crystal  case  theory  remark  length of the shortest adsorbate-to-surface S-Ni bond [Å]  largest-magnitude change in S-C bond length on adsorption (signed) [Å]
EtSH adsorbed on bare NiSi(010), in the setting Pnma, whose b is the shortest axis  molecularly adsorbed at 0.89 per nm²  r²SCAN+rVV10  the thin slab distorts; the surface is metastable, as it has a lower form; at best metastable, as a reacted form is lower in r2SCAN+rVV10  2.25  0.012